Calculated properties

Au3NbTe4 (space group P-43m), Sb on Te's site / r²SCAN+rVV10 with HSE06 band edges / (0/-) CTL above the VBM: 0.13 eV / (0/-) CTL below the CBM: 1.45 eV
IrTm₃ (space group Pnma), (001) surface, terminated by 2 Tm over Tm / r²SCAN / E_surf: 1.35 J/m2
lead zirconate (space group R-3) / HSE / calculated bandgap in the monolayer limit: 4.85 eV
CdMgO₂ (space group R-3m), Mn_Mg, at the defect's most favorable μ limit / r²SCAN with HSE06 band edges / formation energy with the Fermi level at midgap: -1.47 eV
BaGeTeO6 (space group P-6c2), Er on Ba's site, in the growth that favours it most / r²SCAN with HSE06 band edges / formation energy with the Fermi level at midgap: 1.58 eV
orthorhombic YF3 (space group Pnma), interstitial H / r²SCAN with HSE06 band edges / (+/-) CTL above the VBM: 6.53 eV / (+/-) CTL below the CBM: 3.73 eV
GeO₅Pb₃ (space group P2₁), Al_Ge / r²SCAN with HSE06 band edges (remark: further charges may be stable) / number of unpaired electrons (q = 0): 1 / number of unpaired electrons (q = -1): 0.00
Al₂La₄O₉ (space group P2₁/c), Zr_La, Wyckoff position 4e at (0.47, 0.58, 0.19) / DD-RSH-CAM / (+/0) CTL above the VBM: 6.10 eV / (+/0) CTL below the CBM: 1.10 eV / (0/-) CTL above the VBM: 6.62 eV / (0/-) CTL below the CBM: 0.59 eV
Li2CaGeO4 (space group I-42m), (100) surface, ending in 2 O over Li2CaGe, from the bulk band edges / r²SCAN / VBM depth below vacuum: 8.01 eV
N₈Ti₇Zr (space group Fm-3m), (110) surface, terminated by a half layer of Ti₄N₄ over ZrTi₃N₄ / r²SCAN / electron work function: 3.60 eV
Gd0.875Sc0.125AlO3 (space group Pnma), random alloy / HSE / calculated E_g: 6.41 eV
diamond cubic silicon, nearest-neighbor V_Si–P_Si pair / r²SCAN / (+/0) CTL above the VBM: 0.05 eV / (0/-) CTL above the VBM: 0.58 eV
M-yttrium tantalate (space group C2/c), Taᵢ / DD-RSH-CAM (remark: further charges may be stable) / (5+/4+) CTL above the VBM: 3.73 eV / (5+/4+) CTL below the CBM: 3.25 eV / (4+/3+) CTL above the VBM: 3.78 eV / (4+/3+) CTL below the CBM: 3.20 eV / (3+/+) CTL above the VBM: 4.43 eV / (3+/+) CTL below the CBM: 2.55 eV
Ga(IO3)3 (space group P63), (11-20) surface, ending in half a plane of Ga over O, from the bulk band edges / r²SCAN / electron affinity χ: 4.15 eV
Al₃NO₃ (space group R-3m), Mg_Al, under growth conditions most conducive to the defect, on the 3a site at (0, 0, 0) / r²SCAN with HSE06 band edges (remark: further charges may be stable) / defect formation energy at the valence band maximum (q = 0): 1.87 eV / defect formation energy at the valence band maximum (q = -1): 3.18 eV
Ba2Ga6O11 (space group Pnnm), self-trapped electron / r²SCAN (remark: no self-trapped carrier was found) / self-trapping energy: 0.00 eV